First-principles data

At the GGA-PBEsol level, strontium-doped ZrO2, monoclinic P21/c polymorph, 3.12% cation-site substitution, 1.56% of O sites vacant as compensation (in-plane lattice fixed to the polar phase's (001) plane at +2% biaxial strain, most stable orientation of this phase, one Zr31SrO63 special quasirandom structure) (remark: not checked against measurements) shows a shortest axis of the pseudocubic unit cell of 5.157 Å, an intermediate-length cell edge in the pseudocubic setting of 5.162 Å and a length of the longest pseudocubic cell edge of 5.372 Å.
At the GGA-PBEsol level, tetragonal (P42/nmc) HfO2 with Cd on 9.38% of the cation sites and compensating vacancies on 4.69% of the O sites (stress-free, one quasi-random Hf29Cd3O61 cell) (remark: not checked against measurements; the tetragonal cell is distorted, and is tetragonal only on average) shows a shortest axis of the pseudocubic unit cell of 5.085 Å, an intermediate-length cell edge in the pseudocubic setting of 5.087 Å and a length of the longest pseudocubic cell edge of 5.128 Å.
According to HSE06, HfO2:Zr (50 cat%) in the monoclinic P21/c phase (zero stress, one Hf16Zr16O64 special quasirandom structure (SQS)) has a shortest axis of the pseudocubic unit cell of 5.138 Å, an intermediate-length cell edge in the pseudocubic setting of 5.186 Å and a length of the longest pseudocubic cell edge of 5.313 Å.
According to r2SCAN+rVV10, monoclinic (P21/c) Hf0.5Zr0.5O2 with Ta on 3.12% of cation sites and N on 1.56% of anion sites (zero stress, one Zr16Hf15TaO63N special quasirandom structure (SQS)) (remark: not checked against measurements) has a shortest axis of the pseudocubic unit cell of 5.108 Å, an intermediate-length cell edge in the pseudocubic setting of 5.199 Å and a length of the longest pseudocubic cell edge of 5.282 Å.
According to r²SCAN, Sr-doped, O-deficient tetragonal ZrO2 (P42/nmc) with Sr on 6.25% of cation sites and compensating vacancies on 3.12% of O sites (in-plane lattice fixed to the polar phase's (111) plane at 0% biaxial strain, most stable orientation of this phase, one Zr30Sr2O62 special quasirandom structure) (remark: not checked against measurements) has a shortest axis of the pseudocubic unit cell of 5.113 Å, an intermediate-length cell edge in the pseudocubic setting of 5.145 Å and a length of the longest pseudocubic cell edge of 5.221 Å.
According to r2SCAN+rVV10, Al-substituted Pbca ZrO2 (antipolar orthorhombic), Al/(all cations) = 6.25%, compensating O vacancy site fraction = 1.56% (in-plane lattice fixed to the polar phase's (111) plane at +3% biaxial strain, most stable orientation of this phase, one Zr30Al2O63 special quasirandom structure) (remark: not checked against measurements) has a shortest axis of the pseudocubic unit cell of 5.104 Å, an intermediate-length cell edge in the pseudocubic setting of 5.123 Å and a length of the longest pseudocubic cell edge of 5.315 Å.
At the r²SCAN level, tetragonal (P42/nmc) Hf0.5Zr0.5O2 with uncompensated vacancies on 3.12% of the O sites (stress-free, one quasi-random Hf16Zr16O62 cell) (remark: not checked against measurements) shows a shortest axis of the pseudocubic unit cell of 5.070 Å, an intermediate-length cell edge in the pseudocubic setting of 5.071 Å and a length of the longest pseudocubic cell edge of 5.202 Å.
At the r²SCAN level, Hf0.5Zr0.5O2 in the antipolar Pbca structure, dual-substituted on the cation sublattice with 3.12% Y and 3.12% Ta (zero stress, one Hf15Zr15YTaO64 special quasirandom structure (SQS)) (remark: not checked against measurements) shows a shortest axis of the pseudocubic unit cell of 5.031 Å, an intermediate-length cell edge in the pseudocubic setting of 5.085 Å and a length of the longest pseudocubic cell edge of 5.251 Å.
At the r²SCAN level, Ge-doped m-ZrO2 (P21/c, 6.25% of cation sites) with layer-by-layer dopant filling of adjacent cation planes normal to the polar phase's c axis (variable-cell relaxation to zero stress, Zr30Ge2O64 supercell) (remark: not checked against measurements) shows a shortest axis of the pseudocubic unit cell of 5.139 Å, an intermediate-length cell edge in the pseudocubic setting of 5.163 Å and a length of the longest pseudocubic cell edge of 5.367 Å.
According to LDA, O-deficient orthorhombic Pca2_1 HfO2 with uncompensated vacancies on 3.12% of the O sites (constrained to polar-phase (111) (ε_biaxial = -2%), own most stable orientation, Hf32O62 per cell) (remark: not checked against measurements) has a shortest axis of the pseudocubic unit cell of 4.936 Å, an intermediate-length cell edge in the pseudocubic setting of 4.941 Å and a length of the longest pseudocubic cell edge of 5.135 Å.
At the GGA-PBEsol level, Hf0.5Zr0.5O2:Si (6.25 cat%) in the monoclinic P21/c phase (in-plane lattice fixed to the polar phase's (111) plane at +2% biaxial strain, most stable orientation of this phase, one Hf15Zr15Si2O64 special quasirandom structure) (remark: not checked against measurements) shows a shortest axis of the pseudocubic unit cell of 4.948 Å, an intermediate-length cell edge in the pseudocubic setting of 5.157 Å and a length of the longest pseudocubic cell edge of 5.260 Å.
According to r2SCAN+rVV10, Pbcn-phase HfO2 with Si substituting 3.12% of the cations (zero stress, one Hf31SiO64 special quasirandom structure (SQS)) (remark: not checked against measurements) has a shortest axis of the pseudocubic unit cell of 4.883 Å, an intermediate-length cell edge in the pseudocubic setting of 5.175 Å and a length of the longest pseudocubic cell edge of 5.682 Å.
According to LDA, magnesium-doped HfO2 in the polar Pca2_1 phase, Mg on 3.12% of cation sites with compensating V_O on 1.56% of O sites (in-plane lattice fixed to the polar phase's (111) plane at +3% biaxial strain, most stable orientation of this phase, one Hf31MgO63 special quasirandom structure) (remark: not checked against measurements) has a shortest axis of the pseudocubic unit cell of 5.042 Å, an intermediate-length cell edge in the pseudocubic setting of 5.048 Å and a length of the longest pseudocubic cell edge of 5.236 Å.
According to r2SCAN+rVV10, antipolar orthorhombic ZrO2 (Pbca) with 3.12 cat.% La, 3.12 cat.% Al and charge-compensating oxygen vacancies (1.56% of O sites) (zero stress, one Zr30LaAlO63 special quasirandom structure (SQS)) (remark: not checked against measurements) has a shortest axis of the pseudocubic unit cell of 5.033 Å, an intermediate-length cell edge in the pseudocubic setting of 5.091 Å and a length of the longest pseudocubic cell edge of 5.252 Å.
At the LDA level, monoclinic (P21/c) HfO2 with Zr on 75% of the cation sites, with the dopants filling adjacent cation planes in turn, normal to the polar phase's c axis (stress-free, Zr24Hf8O64 cell) shows a shortest axis of the pseudocubic unit cell of 5.075 Å, an intermediate-length cell edge in the pseudocubic setting of 5.171 Å and a length of the longest pseudocubic cell edge of 5.234 Å.
According to LDA, monoclinic (P21/c) Hf0.5Zr0.5O2 with La on 12.5% of the cation sites, Ge on 6.25% of the cation sites and compensating vacancies on 3.12% of the O sites (stress-free, one quasi-random Hf13Zr13La4Ge2O62 cell) (remark: not checked against measurements) has a shortest axis of the pseudocubic unit cell of 5.121 Å, an intermediate-length cell edge in the pseudocubic setting of 5.163 Å and a length of the longest pseudocubic cell edge of 5.266 Å.
According to r2SCAN+rVV10, non-polar orthorhombic (Pbcn) HfO2 with Ce on 12.5% of the cation sites, with the dopants filling adjacent cation planes in turn, normal to the polar phase's b axis (variable-cell relaxation to zero stress, Hf28Ce4O64 supercell) has a shortest axis of the pseudocubic unit cell of 4.992 Å, an intermediate-length cell edge in the pseudocubic setting of 5.228 Å and a length of the longest pseudocubic cell edge of 5.670 Å.
According to r2SCAN+rVV10, Pbcn-phase HfO2 with Sn substituting 25% of the cations (zero stress, one Hf24Sn8O64 special quasirandom structure (SQS)) (remark: not checked against measurements) has a shortest axis of the pseudocubic unit cell of 4.872 Å, an intermediate-length cell edge in the pseudocubic setting of 5.203 Å and a length of the longest pseudocubic cell edge of 5.709 Å.
According to LDA, HfO2 in the antipolar Pbca structure, dual-substituted on the cation sublattice with 12.5% La and 6.25% Mo (zero stress, one Hf26La4Mo2O64 special quasirandom structure (SQS)) (remark: not checked against measurements) has a shortest axis of the pseudocubic unit cell of 5.033 Å, an intermediate-length cell edge in the pseudocubic setting of 5.074 Å and a length of the longest pseudocubic cell edge of 5.236 Å.
At the r²SCAN level, antipolar orthorhombic (Pbca) Hf0.5Zr0.5O2 with Ce on 6.25% of the cation sites (clamped to the polar phase's (111) plane at +2% biaxial strain, in its own lowest orientation, one quasi-random Hf15Zr15Ce2O64 cell) (remark: not checked against measurements) shows a shortest axis of the pseudocubic unit cell of 5.111 Å, an intermediate-length cell edge in the pseudocubic setting of 5.141 Å and a length of the longest pseudocubic cell edge of 5.312 Å.
According to r²SCAN, Al-doped, O-deficient tetragonal HfO2 (P42/nmc) with Al on 18.8% of cation sites and compensating vacancies on 4.69% of O sites (zero stress, one Hf26Al6O61 special quasirandom structure (SQS)) (remark: not checked against measurements; the tetragonal cell is distorted, and is tetragonal only on average) has a shortest axis of the pseudocubic unit cell of 4.990 Å, an intermediate-length cell edge in the pseudocubic setting of 5.049 Å and a length of the longest pseudocubic cell edge of 5.160 Å.
According to r²SCAN, ZrO2:Si (6.25 cat%) in the monoclinic P21/c phase (in-plane lattice fixed to the polar phase's (111) plane at -2% biaxial strain, most stable orientation of this phase, one Zr30Si2O64 special quasirandom structure) (remark: not checked against measurements; the monoclinic phase is strongly distorted) has a shortest axis of the pseudocubic unit cell of 5.045 Å, an intermediate-length cell edge in the pseudocubic setting of 5.213 Å and a length of the longest pseudocubic cell edge of 5.397 Å.
At the GGA-PBEsol level, Sc-doped, O-deficient tetragonal HfO2 (P42/nmc) with Sc on 6.25% of cation sites and compensating vacancies on 1.56% of O sites (in-plane lattice fixed to the polar phase's (001) plane at -3% biaxial strain, most stable orientation of this phase, one Hf30Sc2O63 special quasirandom structure) (remark: not checked against measurements) shows a shortest axis of the pseudocubic unit cell of 4.867 Å, an intermediate-length cell edge in the pseudocubic setting of 5.064 Å and a length of the longest pseudocubic cell edge of 5.191 Å.
According to r²SCAN, the P21/c monoclinic phase of Hf0.5Zr0.5O2 with Al dopants on 12.5% of cation sites and Ta co-dopants on 12.5% (zero stress, one Hf12Zr12Al4Ta4O64 special quasirandom structure (SQS)) (remark: not checked against measurements) has a shortest axis of the pseudocubic unit cell of 5.070 Å, an intermediate-length cell edge in the pseudocubic setting of 5.086 Å and a length of the longest pseudocubic cell edge of 5.310 Å.
According to LDA, the P21/c monoclinic phase of ZrO2 with Sc dopants on 12.5% of cation sites and Nb co-dopants on 12.5% (zero stress, one Zr24Sc4Nb4O64 special quasirandom structure (SQS)) (remark: not checked against measurements) has a shortest axis of the pseudocubic unit cell of 5.050 Å, an intermediate-length cell edge in the pseudocubic setting of 5.152 Å and a length of the longest pseudocubic cell edge of 5.208 Å.
At the GGA-PBEsol level, antipolar orthorhombic Pbca HfO2 (film constrained in plane to the (011) net of the polar phase, biaxially strained by -3%, in its own energetically favored orientation) (remark: not checked against measurements) shows a shortest axis of the pseudocubic unit cell of 5.002 Å, an intermediate-length cell edge in the pseudocubic setting of 5.033 Å and a length of the longest pseudocubic cell edge of 5.071 Å.
According to HSE06, Ni-doped, O-deficient tetragonal HfO2 (P42/nmc) with Ni on 9.38% of cation sites and compensating vacancies on 4.69% of O sites (zero stress, one Hf29Ni3O61 special quasirandom structure (SQS)) (remark: not checked against measurements; the tetragonal cell is distorted, and is tetragonal only on average) has a shortest axis of the pseudocubic unit cell of 5.074 Å, an intermediate-length cell edge in the pseudocubic setting of 5.076 Å and a length of the longest pseudocubic cell edge of 5.084 Å.
At the r²SCAN level, tetragonal (P42/nmc) Hf0.5Zr0.5O2 with uncompensated vacancies on 3.12% of the O sites (clamped to the polar phase's (111) plane at 0% biaxial strain, in its own lowest orientation, one quasi-random Hf16Zr16O62 cell) (remark: not checked against measurements) shows a shortest axis of the pseudocubic unit cell of 5.068 Å, an intermediate-length cell edge in the pseudocubic setting of 5.070 Å and a length of the longest pseudocubic cell edge of 5.207 Å.
At the r2SCAN+rVV10 level, barium-doped HfO2 in the polar Pca2_1 phase, Ba on 3.12% of cation sites with compensating V_O on 1.56% of O sites (in-plane lattice fixed to the polar phase's (111) plane at -2% biaxial strain, most stable orientation of this phase, one Hf31BaO63 special quasirandom structure) (remark: not checked against measurements) shows a shortest axis of the pseudocubic unit cell of 4.982 Å, an intermediate-length cell edge in the pseudocubic setting of 5.031 Å and a length of the longest pseudocubic cell edge of 5.207 Å.
According to r²SCAN, antipolar orthorhombic Pbca ZrO2 (film constrained in plane to the (111) net of the polar phase, biaxially strained by -3%, in its own energetically favored orientation) (remark: not checked against measurements) has a shortest axis of the pseudocubic unit cell of 5.007 Å, an intermediate-length cell edge in the pseudocubic setting of 5.038 Å and a length of the longest pseudocubic cell edge of 5.213 Å.
At the r2SCAN+rVV10 level, gadolinium-doped ZrO2, monoclinic P21/c polymorph, 6.25% cation-site substitution, 1.56% of O sites vacant as compensation (in-plane lattice fixed to the polar phase's (001) plane at -3% biaxial strain, most stable orientation of this phase, one Zr30Gd2O63 special quasirandom structure) (remark: not checked against measurements; the monoclinic phase is strongly distorted) shows a shortest axis of the pseudocubic unit cell of 4.935 Å, an intermediate-length cell edge in the pseudocubic setting of 5.118 Å and a length of the longest pseudocubic cell edge of 5.467 Å.
According to r2SCAN+rVV10, Sc-doped, O-deficient tetragonal ZrO2 (P42/nmc) with Sc on 6.25% of cation sites and compensating vacancies on 1.56% of O sites (in-plane lattice fixed to the polar phase's (001) plane at -1% biaxial strain, most stable orientation of this phase, one Zr30Sc2O63 special quasirandom structure) (remark: not checked against measurements) has a shortest axis of the pseudocubic unit cell of 5.009 Å, an intermediate-length cell edge in the pseudocubic setting of 5.093 Å and a length of the longest pseudocubic cell edge of 5.208 Å.